Simulation summary

crystal, case, method, remark, result
bare α-Al2O3(0001), "ordered monolayer of the phosphonic acid C4H11O3P (R-PO(OH)2 → RPO3H* + H*, R = butyl, H* on a surface anion)", optB88-vdW on rev-vdW-DF2 geometries, "this kind of calculation missed its lab check; at one density or more, protons moved, so the layer isn't quite the equation's product; at one density or more, includes a rearrangement of the surface", "surface coverage that minimizes the energy per molecule (out of 2.56, 3.41 and 5.11) 2.56 molecules/nm²"
bare Ru(0001) substrate, "ordered monolayer of the thiol C8H18S (R-SH → RS* + ½ H2, R = octyl)", rev-vdW-DF2, this kind of calculation missed its lab check, "surface coverage that minimizes the energy per molecule (out of 3.97, 4.54 and 5.29) 3.97 molecules/nm²"
bare m-HfO2(-111) surface, "ordered monolayer of the sulfonic acid C10H5F17O3S (R-SO3H → RSO3* + H*, R = 1H,1H,2H,2H-perfluorodecyl, H* on a surface anion)", optB88-vdW on rev-vdW-DF2 geometries, this kind of calculation missed its lab check, coverage Γ with the lowest energy per adsorbed molecule (2.29 or 3.44) 2.29 molecules/nm²
bare Cu(111) substrate, "ordered monolayer of the sulfonic acid C12H26O3S (R-SO3H → RSO3* + ½ H2, R = dodecyl)", r2SCAN+rVV10 on rev-vdW-DF2 geometries, this kind of calculation missed its lab check, "surface coverage that minimizes the energy per molecule (out of 3.64, 4.55 and 5.21) 4.55 molecules/nm²"
clean (100) facet of TiN, "ordered monolayer of the amine C18H39N (R-NH2 → RNH2*, R = octadecyl)", r2SCAN+rVV10 on rev-vdW-DF2 geometries, this kind of calculation missed its lab check, "surface coverage that minimizes the energy per molecule (out of 3.2, 3.74 and 4.48) 3.20 molecules/nm²"
clean TiO2 anatase (101), "ordered monolayer of the thiol C6H6S (R-SH → RS* + H*, R = phenyl, H* on a surface anion)", optB88-vdW on rev-vdW-DF2 geometries, "this kind of calculation missed its lab check; at one density or more, protons moved, so the layer isn't quite the equation's product", "surface coverage that minimizes the energy per molecule (out of 2.58, 3.45 and 5.17) 2.58 molecules/nm²"
clean (111) facet of Cu2O, "ordered monolayer of the thiol C12H10S (R-SH → RS* + H*, R = biphenyl-4-yl, H* on a surface anion)", rev-vdW-DF2, "this kind of calculation missed its lab check; a non-stoichiometric surface may be more stable; at one density or more, the molecules pull a cation off the surface, and may etch it; at one density or more, includes a rearrangement of the surface", coverage Γ with the lowest energy per adsorbed molecule (3.23 or 4.84) 3.23 molecules/nm²
bare Mo(110) substrate, "ordered monolayer of the amine C4H11N (R-NH2 → RNH2*, R = butyl)", optB88-vdW on rev-vdW-DF2 geometries, this kind of calculation missed its lab check, "surface coverage that minimizes the energy per molecule (out of 3.58, 4.09 and 4.77) 3.58 molecules/nm²"
bare m-WO3(001) surface, "ordered monolayer of the amine C12H27N (R-NH2 → RNH2*, R = dodecyl)", rev-vdW-DF2, this kind of calculation missed its lab check, coverage Γ with the lowest energy per adsorbed molecule (1.84 or 3.69) 3.69 molecules/nm²
α-SiO2(0001) (quartz) bearing 9.7 geminal Si-OH groups per nm², "ordered monolayer of the aminosilane C6H17NSi (O-H* + R-SiMe2(NMe2) → O-SiMe2R* + HNMe2, R = ethyl)", r2SCAN+rVV10 on rev-vdW-DF2 geometries, this kind of calculation missed its lab check, "surface coverage that minimizes the energy per molecule (out of 1.95, 2.44 and 3.25) 1.95 molecules/nm²"
bare W(110) substrate, "ordered monolayer of the carboxylic acid C9H18O2 (R-COOH → RCOO* + ½ H2, R = octyl)", BEEF-vdW on rev-vdW-DF2 geometries, "this kind of calculation missed its lab check; at one density or more, a carboxylate has bent over, and binds through its carbon too", "surface coverage that minimizes the energy per molecule (out of 3.54, 4.04 and 4.72) 4.72 molecules/nm²"
bare Co(0001) substrate, "ordered monolayer of the thiol C12H23F3S (R-SH → RS* + ½ H2, R = 12,12,12-trifluorododecyl)", rev-vdW-DF2, this kind of calculation missed its lab check, "surface coverage that minimizes the energy per molecule (out of 3.17, 3.81 and 4.76) 3.17 molecules/nm²"
bare Pt(111), "ordered monolayer of the thiol C6H6S (R-SH → RS* + ½ H2, R = phenyl)", optB88-vdW on rev-vdW-DF2 geometries, this kind of calculation missed its lab check, "surface coverage that minimizes the energy per molecule (out of 3.75, 4.28 and 5) 3.75 molecules/nm²"